Computed values

TM run on MgPb4S5 (Immm), neutral Pb vacancy (site 2 of 2), 30-atom cell, from the pure elements (remark: doubtful: it includes the strain energy of another functional's geometry) finished: defect formation energy = 2.24 eV
HSEsol run on Al3IrNi2Y3 (P31m), neutral Al vacancy, 27-atom cell finished: density of states within about 0.4 eV of the Fermi level = 0.582 states/eV per atom
DFT (PBEsol) run on HgPbTe4Zn2 (Pmm2), neutral Te vacancy (next to 1 Hg, 1 Pb and 2 Zn), 32-atom cell, from the pure elements finished: defect formation energy = 1.05 eV
PBEsol+D3(BJ) run on Al5As6In (C2), neutral As interstitial, 48-atom cell, from the pure elements (remark: doubtful: it includes the strain energy of another functional's geometry) finished: defect formation energy = 2.63 eV
HSE06+D3(BJ) run on Sb2Se2Te (R3m), Bi atom occupying a Sb lattice site (next to 6 Se), 1 in 14 (remark: doubtful: it includes the strain energy of another functional's geometry) finished: substitution energy = -0.41 eV
hybrid DFT (HSE06) run on LaP2Y (P4/mmm), neutral La vacancy, 32-atom cell finished: density of states within about 0.4 eV of the Fermi level = 0.265 states/eV per atom
PET-OMAD-S (machine-learned potential) run on CaMgAu2 (P4/mmm), (110) surface, 12.1 Å film finished: surface energy = 0.66 J/m2
MACE-MPA-0 (machine-learned potential) run on HfZrCuSi4 (Cmcm) finished: bulk modulus = 147 GPa
DFT (r2SCAN) run on Al3Co (100) surface (P42/mnm), 12.4 Å film finished: density of states within about 0.2 eV of the Fermi level = 0.460 states/eV per atom
PET-OMat-S (machine-learned potential) run on SbScSe (110) surface (P4/nmm), 10.7 Å film finished: surface energy = 0.37 J/m2
revTPSS run on AsAuTe (Pnma), neutral Te vacancy, 24-atom cell finished: density of states within about 0.4 eV of the Fermi level = 0.352 states/eV per atom
PBEsol+DMFT run on CrRu2 (10-10) surface (P63/mmc), 3.6 Å film finished: calculated band gap = 0.00 eV
DFT (r2SCAN) run on Cd2Hg2SeTe3 (Pm), Mn atom occupying a Cd lattice site (next to 1 Se and 3 Te), 1 in 8 finished: lattice constant a = 7.879 Å, lattice constant b = 4.574 Å, lattice constant c = 7.905 Å, mean distance from the doped site to its 4 nearest neighbours = 2.697 Å, change in volume per atom = -0.714 %
DFT (r2SCAN) run on Cu2HfPt2Zr7 (Cm) finished: density of states within about 0.4 eV of the Fermi level = 0.705 states/eV per atom
DFT (r2SCAN) run on AuInSn (110) surface (F-43m), 7.0 Å film finished: density of states within about 0.2 eV of the Fermi level = 0.597 states/eV per atom
hybrid DFT (HSE06) run on MgHg4SeTe4 (Imm2) finished: calculated smallest direct gap = 0.324 eV